formula; space group; theory; remark; elastic stiffness constant C44 [GPa]; VRH Poisson's ratio; longitudinal sound velocity vl (polycrystalline) [km s⁻¹]; polycrystalline shear wave velocity [km s⁻¹]; elastic Debye temperature θD [K]
Ga1 In1 Sr1; P3m1, #156; PET-MAD-S 1.6 (machine-learned potential); doubtful: it relaxed to a cell whose proportions differ from the given one's by over 8%; 25.78; 0.192; 3.920; 2.422; 259.8
Zr2W2C3; R-3m; PET-OMat-S (machine-learned potential); -; 68.79; 0.309; 6.001; 3.152; 448.1
TaTi3Ge2; I4mm; PET-OMAD-S (machine-learned potential); -; 62.53; 0.332; 5.150; 2.582; 343.6
Cs1 La1 O8 S2; P-3m1, #164; SevenNet-0 (machine-learned potential); -; 5.70; 0.335; 3.262; 1.624; 198.5